Q: What does r2SCAN shifted to the HSE06 gap give for RbCdBe2F8 (rubidium cadmium beryllium fluoride) (C2/m, #12)?
A: The Abbe's number is 7.2.

Task: estimate the r2SCAN+rVV10 shifted to the HSE06 gap result for C34H30O8 (P-1).
Answer: Abbe's number 4.9

Q: What does r2SCAN shifted to the HSE06 gap give for CaCu2O3 (calcium copper oxide) (Cmmm, #65)?
A: The Abbe's number is 8.6.

Task: estimate the r2SCAN+rVV10 shifted to the HSE06 gap result for C12H8Cl2N2 (P21/c, #14).
Answer: Abbe's number 10

Task: estimate the r2SCAN+rVV10 shifted to the HSE06 gap result for C18H14N2 (P21, #4).
Answer: Abbe's number 7.6

Q: What does r2SCAN shifted to the HSE06 gap give for Sr2MgZn2Sn2(PO4)4 (P1)?
A: The Abbe's number is 4.6.

Task: estimate the r2SCAN+rVV10 shifted to the HSE06 gap result for BaBr4 (P-1).
Answer: Abbe's number 8.1

Q: What does r2SCAN+rVV10 shifted to the HSE06 gap give for C13H14N2O3 (P-1, #2)?
A: The Abbe's number is 9.2.

Q: What does r2SCAN shifted to the HSE06 gap give for Ag(AsF6)F (Imma, #74)?
A: The Abbe's number is 5.0.

Task: estimate the r2SCAN+rVV10 shifted to the HSE06 gap result for C8H5F3N2O (P-1).
Answer: Abbe's number 13

Q: What does r2SCAN+rVV10 shifted to the HSE06 gap give for C11H14ClN3O3S (P-1)?
A: The Abbe's number is 5.5.

Q: What does r2SCAN+rVV10 shifted to the HSE06 gap give for C22H20N4O6 (P-1, #2)?
A: The Abbe's number is 11.